[rVV10] S8Ta2VW (space group Pmm2): ΔHf = -1.04 eV/atom
[AM05+SOC] Co3Fe2Ni2Pt (space group Cmmm): net magnetization = 1.51 μB/atom
[r2SCAN] Al2O5Sn (space group Cmcm): theoretical maximum gap around the Fermi energy = 4.055 eV, theoretical electronic gap between occupied and empty levels = 4.055 eV
[PBEsol+D3] Ag3Cu, (0001) slab, about 9 Å thick: workfunction = 4.67 eV
[LDA] hexagonal GeSb4Te7 (space group P-3m1): theoretical maximum gap around the Fermi energy = 0.238 eV, theoretical electronic gap between occupied and empty levels = 0.238 eV; vs experimental value: GeSb4Te7 (amorphous): optical gap 0.5 eV (film, optical transmission)
[HSE06] TiNiSi-type LaPdSn(001), 7.9 Å film: workfunction = 2.93 eV
[r²SCAN+rVV10] Fe3Mn2Ni3Pt2(110) (space group P4mm), 5.5 Å film (remark: not the ground state): highest spin moment of any atom = 4.447 μB
[PBEsol] Ag2CdSnTe4 (space group I-42m), antimony atom occupying a tellurium lattice site (SbTe), 1 in 16: substitution energy E_sub = 0.79 eV